1. Al<sub>4</sub>TeSeP<sub>2</sub> (space group Fmm2): SevenNet-l3i5 (machine-learned potential) lowest optical phonon at the zone centre (negative if imaginary) -115.3 cm⁻¹